{"formula": "unsupported ultrathin film of rutile-phase TiO2 (P42/mnm) consisting of 2 cation planes parallel to (110)", "case": "clean slab", "xc": "r²SCAN+rVV10", "remark": "not checked against measurements; these methods wrongly put other TiO2 phases below rutile", "energy difference ΔE relative to the bulk tetragonal rutile (P42/mnm) phase [meV per cation]": 429.6}